When a Cl atom (bonded to 3 Ta of the surface) of the adsorbed product of the step TaCl5 → TaCl4* + Cl* on bare Ta(110) (coverage 0.81 per nm²) is calculated with RPBE ΔSCF on r2SCAN+rVV10 geometries (remark: not checked against measurements; the product may have lower forms), the ΔE_B(Cl 2p3/2) + Φ(adsorbate-free surface), relative to the average over 5 Cl bonded to Ta in gaseous TaCl5 is -1.37 eV. When a Cl atom (in Cl3HTa; bonded to Ta; Cl-Ta 2.35 Å; one of 2 alike) of the adsorbed product of the step O-TaCl4* + SiH4 → O-TaHCl3* + SiH3Cl (earlier: TaCl5 binds at O-H and loses Cl as HCl) on α-cristobalite SiO2(101) surface with 4.9 single silanol groups per nm² (surface concentration Γ = 0.61 nm⁻²) is calculated with HSE06 ΔSCF on r2SCAN+rVV10 geometries (remark: not checked against measurements; the product may have lower forms), the Cl 2p3/2 chemical shift referenced to gas-phase TaCl5, mean of 5 Cl bonded to Ta is -1.07 eV.